Computed values

- rutile TiO2 (space group P4_2/mnm), W substituting for Ti, charge +1, spin 1/2, about D2h symmetry, nucleus: W with 6 O at 1.91 to 1.98 Å, part of the defect and with the most spin: DD-PBE0 on HSE06 geometries spin-up minus spin-down electron count in the atom's Voronoi cell 0.572 electrons
- Σ53 (950)[001] symmetric tilt grain boundary in fcc Al: r2SCAN meta-GGA distance from the center of the largest interstitial hole to the nearest nucleus 2.36 angstrom
- a-In-Ga-Zn-O (In:Ga:Zn = 5:1:6) containing an H_i defect, charge +1, H bonded to an O whose In neighbours lie at 2.10 and 2.26 Å, next O at 2.02 Å from the H: r2SCAN meta-GGA (remark: a learned potential made the glass; this method's wavenumbers just missed their lab check) harmonic O–H stretch wavenumber 3480 cm^-1, O–H bond length 0.979 angstrom, Bader charge of the hydrogen atom 0.59 e
- β-Ga2O3 (space group C2/m), vacancy of Ga next to interstitial H, charge -2, at a 4-fold site of Ga, 4-fold site of Ga and a 4-fold site of Ga, C1 symmetry, local vibrational mode: the 2nd highest of 2, a bend or wag of H across its bond to O: r2SCAN meta-GGA harmonic vibrational frequency 904 cm^-1, harmonic vibrational frequency with ¹⁸O substituted for ¹⁶O at an O site 0.97 Å from the defect H atom 898 cm^-1
- clean C54-TiSi2(001), surface Ti atom (bonded to 8 Si, and to In of the adsorbate; 0.1 Å below the adsorbate-free surface's top heavy atom) beside reacted InMe3 (split into C2H6In (on Si and Ti) and CH3 (on Si)), adsorption density 0.64 nm⁻²: r²SCAN ΔSCF on r²SCAN+rVV10 geometries (remark: its lab check passed, but had no case like this; the thin slab distorts; the surface is metastable, as it has a lower form; other products may be lower) binding energy offset of the titanium 2p3/2 photoemission peak from the substrate's own peak 0.48 eV, Ti 2p3/2 XPS shift due to initial-state effects, measured from the substrate's own peak 0.88 eV, Ti 2p3/2 XPS shift due to final-state effects, measured from the substrate's own peak -0.40 eV
- gas-phase reaction MoCl4(OH) → MoCl3(OH) + Cl: PBE0-D3(BJ) Mo-L bond length in the reactant (L = leaving ligand, bound through Cl) 2.321 angstrom, total WMBO to the leaving ligand 0.79, relaxed force constant of the cleaved bond, before cleavage 183 N/m, net charge on the dissociating ligand in the undissociated reactant from Bader analysis -0.52 e, electronic dissociation energy to unrelaxed fragments 277 kJ mol⁻¹
- clean (110)-oriented NiAl surface, Ge atom (in Cl3Ge; bonded to 3 Cl, and to Ni of the surface) of reacted GeCl4 (split into Cl3Ge (on Al and Ni) and Cl (on Al and Ni)), adsorption density 1.08 nm⁻²: PBEsol ΔSCF on r²SCAN+rVV10 geometries (remark: not checked against measurements; a 3p hole stands in for the 3d one; other products may be lower) Ge 3d5/2 chemical shift from germanium bonded to 4 Cl in the free GeCl4 molecule, vacuum-referenced by adding the adsorbate-free surface's work function -3.96 eV
- rearranged form of bare monoclinic HfO2(001), after adsorbing 2.8 HF per nm², reaction HF(g) → HF(surface, split or whole), 1.05 nm² cell: HSE06//r²SCAN+rVV10 (remark: not checked against measurements; a rebuilt layer, which a real surface needn't reach) integral reaction energy at this coverage, averaged from zero coverage -2.20 eV, average reaction energy from 0.9 per nm² to this coverage -1.99 eV
- surface dissociation step CH3C(CH)CH2* + * → CH2C(CH)CH2* + H* on Al/Ir-terminated IrAl(110): optB88-vdW//rev-vdW-DF2 (remark: not checked against measurements) reaction energy for separately adsorbed reactants and products 0.39 eV
- CHCN/TiN(100) with mixed N/Ti termination: rev-vdW-DF2 shortest C–Ti bond length between adsorbate and surface 2.12 angstrom, shortest N–Ti bond length between adsorbate and surface 2.03 angstrom, C–H bond distance in the adsorbate 1.09 angstrom, intramolecular C–C bond length of the adsorbed species 1.33 angstrom, C–N bond distance in the adsorbate 1.22 angstrom
- bare (110) face of molybdenum, Mo(CO)6 adsorbed on a full inhibitor layer of 1,3-dimethylimidazol-2-ylidene (bound by IMe → C5H7N2* + ½ H2; 2.6 per nm²), 1.54 nm² supercell, gas pressure 10 Pa: transition-state theory on r²SCAN+rVV10 (remark: not checked against measurements; the adsorbed precursor has a lower state, perhaps behind a barrier; with estimated vibrations) log10(θ) at adsorption-desorption equilibrium for the intact molecule, 250 °C, reactions ignored -7.8
- 4H-SiC, interstitial O atom neighboring an interstitial O atom, polytype 4H, total charge Q = -2: r2SCAN meta-GGA QTAIM charge of a single C atom 2.8 Å away from the defect centre -2.69 e, C Bader charge averaged over 2 atoms located 3.0 Å from the center of the defect -2.71 e, QTAIM charge of a single Si atom 3.2 Å away from the defect centre 2.73 e, QTAIM charge of a single C atom 3.5 Å away from the defect centre -2.71 e, QTAIM charge of a single C atom 3.8 Å away from the defect centre -2.71 e, QTAIM charge of a single Si atom 3.9 Å away from the defect centre 2.75 e
- the reaction CH3CH* + O* → CH2CH* + OH* on Rh(211): rev-vdW-DF2 (remark: this method missed its lab check) energy barrier measured from the isolated adsorbed reactants 0.98 eV
- adsorbate-free Ru (0001) facet, C atom (in C9H9O3Ru; bonded to O and Ru; one of 3 alike) of the adsorbed product of the step Ru(dmbd)(CO)3 → C9H9O3Ru* + H* (Ru(dmbd)(CO)3 dissociates at a C-H bond of one of the diene's methyls; dmbd = 2,3-dimethylbutadiene), adsorption density 0.99 nm⁻²: RPBE ΔSCF on r²SCAN+rVV10 geometries (remark: its lab check passed, but had no case like this; the product may have lower forms; a charge-transfer final state, so the main line may lie higher) BE(C 1s) relative to the Fermi edge with single-line experimental calibration 286.50 eV
- non-crystalline Si3N4 with 4.3 surface NH2 and 4.3 surface NH per square nanometer, reaction NH2* + BuCCH → C6H9* + NH3 (BuCCH = 1-hexyne), surface cell area 1.16 nm²: r²SCAN+rVV10 (remark: this method missed its lab check on barriers; its edge-sharing tetrahedra may be unusually reactive; one patch of a glass that a learned potential made; the slab has a lower form) barrier height measured from the adsorbed state 1.96 eV, transition-state energy relative to the separated reactants 1.17 eV
- freestanding Hf0.5Zr0.5O2 membrane with (110) faces and 3 cation layers, derived from the polar oIII polymorph (Pca2_1), P ∥ c, alternating Hf/Zr planes, unpassivated: one-shot HSE06 on r²SCAN+rVV10 orbitals and geometries (remark: not checked against measurements; it may have no barrier to the lower form; only metastable; the k-mesh can miss a band edge) electron affinity χ referenced to the bulk CBM on the side with the higher vacuum level 0.82 eV, electron affinity from the bulk CBM at the surface with the lower vacuum level 0.79 eV
- a shorted capacitor of wurtzite AlN (0001) between SrO-ended SrNbO3(001) electrodes, 8 cation planes thick, cubic perovskite SrNbO3 strained to fit the film, abrupt single-domain model: r²SCAN+rVV10 (remark: not checked against measurements; the electrode is strained by up to 5.7%; an electrode reconstructed; sensitive to spin) D-field in the middle of the film 117.4 μC/cm²
- ligand-exchange equilibrium [Si(H2SiO4)(OH)3]⁻ + H4SiO4 ⇌ [Si(H2SiO4)(H3SiO4)(OH)2]⁻ + H2O in water, ligand, in any protonation state: silicate: PBE0-D3(BJ)/SMD//B3LYP-D4 with no outer waters (remark: not checked against measurements, and ωB97M-V/SMD's mean absolute error on binding constants is 8.1 log units) log_10 K (25 °C) 5.0
- N at the coincidence interface of Mo(110) with N-terminated TiN(111), one solute atom per 0.98 nm², matched at 14:13 surface cells, rotated by 0.8°, TiN strained by 0.2% and -2.7%: RPBE (remark: the same calculation in r2SCAN missed its lab check; an idealized interface, with no sites tried inside the TiN; the fracture surfaces are metastable) change in Griffith work of interfacial separation per solute atom (Rice-Wang, negative if embrittling), solute on the molybdenum fracture surface -1.21 eV
- gaseous trifluoroacetylacetone (enol) (Htfac), O atom (bonded to H and C; donating an H bond to O), isolated molecule: r²SCAN+rVV10 O–H bond length 1.02 angstrom, O–C bond length 1.31 angstrom, H···A contact length of the donated hydrogen bond (A = O) 1.55 angstrom
- Ir adatom on a free-standing 1H-MoS2 monolayer with a V_S2 column vacancy (top and bottom S of the same column missing): HSE06+rVV10 on r²SCAN+rVV10 geometries (remark: not checked against measurements; leaving the opening costs more) energy barrier for passing through the monolayer from the landing site 1.75 eV
- SiCl3CH3 adsorbed on Si-terminated ZrSi2(021) (axes c < a < b): r²SCAN+rVV10//rev-vdW-DF2 (remark: the same calculation in rev-vdW-DF2 missed its lab check) binding energy to the surface (negative if bound) -0.42 eV, ΔE_form (ref. CH4(g), SiH4(g), HCl(g), H2(g)) -2.91 eV
- the reaction SiBr3Cl* → SiBr2Cl* + Br* on Si-terminated tetragonal WSi2(112): harmonic transition-state theory on RPBE//rev-vdW-DF2 log10(k_rev/s⁻¹) at 300 °C, per site at unit coverages -6.5, log10 of the reactive sticking probability at 300 °C -12.2
- the reaction Ni(iPr-amd)* → Ni(CH3CH(CH3)NC(CH2)NCH(CH3)CH3)* + H* on Si-terminated NiSi2(111), iPr-amd: N,N'-diisopropylacetamidinate: optB88-vdW//rev-vdW-DF2 (remark: the same calculation in rev-vdW-DF2 missed its lab check; the barrier may be too low, as DFT didn't follow the whole path) E_TS − E_IS, with the adsorbed reactant as initial state 1.48 eV
- H_i defect in amorphous Ga-Zn oxide, cation ratio Ga:Zn = 5:1, structure 7, 174 atoms per cell: HSE06 (relaxed in HSE06) (remark: a learned potential made the glass; the activation energy is too high, to judge by measurements) effective long-range hopping barrier with the deepest site as energy zero, charge +1 1.21 eV
- ethylenediamine-assisted hydrolysis of the Si–O bond in Si(OSiH3)(OH)2-OSiH3 (SiO2 cluster model) in aqueous solution, 3 added explicit waters, c(etchant) = 1 mol/L, along the associative path: r²SCAN-D4/SMD//B3LYP-D4 (remark: this method missed its lab check; the change with temperature is unreliable) lg(k/s⁻¹) per bond from Eyring theory at 80 °C and c(etchant) = 1 mol/L 4.3
- bare α-Al2O3(0001), N atom (in C2H6N; bonded to 2 C, and to Al of the surface) of the adsorbed product of the step SiMe2(NMe2)2 → SiMe2(NMe2)* + NMe2*, coverage 0.73 per nm²: PBEsol ΔSCF on r²SCAN+rVV10 geometries (remark: its lab check passed, but had no case like this; the product may have lower forms) N 1s XPS peak position on a binding-energy scale zeroed at the adsorbate-free surface's vacuum level and calibrated with one measured line 401.88 eV
- CuAl(201) slab (space group C2/m), outer planes as cut: Al/Al/AlCu/Cu3 at depths of 0.0/0.7/0.8/1.5 Å, axes: 12.1 × 4.1 × 6.9 Å: optB88-vdW//rev-vdW-DF2 (remark: not checked against measurements) surface formation energy (at mid-range chemical potentials) 1.41 J m-2
- Ti3AlC2 MAX phase: RPBE lattice parameter a 3.0979 angstrom, c lattice constant 18.7956 angstrom; vs lab value: a = 3.07, c = 18.58 Å (polycrystal)
- the reaction Ir(CO)4* → Ir(CO)3* + CO* on Ir(111): optB88-vdW//rev-vdW-DF2 (remark: the same calculation in rev-vdW-DF2 missed its lab check; a ligand is bound by another atom than usual) E_TS − E_IS, with the adsorbed reactant as initial state 0.06 eV
- α-cristobalite SiO2(101) slab bearing 4.9 single silanols (≡Si-OH) per square nanometer of surface, band of the bend of OH bonded to Si (mixed with the motion of the slab's own bonds; Si-O stretch of OH bonded to Si; 2 modes per cell) at the reacting site before the step O-H* + Hf(NEtMe)4 → O-Hf(NEtMe)3* + HNEtMe, 1.6 nm² surface cell: r²SCAN+rVV10 (remark: not checked against measurements) infrared intensity per cell for polarization perpendicular to the surface 2.3 km/mol
- SiO2 on Si0.75Ge0.25(001) strained to Si, Si dangling bond (backed by two Si and one Ge, a centre of the Pb family) near the interface, 0.9 Å into the Si0.75Ge0.25 from interface 1, total charge 0, reaction: Si• + NH3 → Si-NH2 + H: HISS (remark: one path at one site in one model; the bonds that change differ from those named; the released atom ends up bonded, not free; may include a change elsewhere in the stack; not checked against measurements) saddle-point energy relative to the neutral dangling bond and NH3 at infinite separation 0.93 eV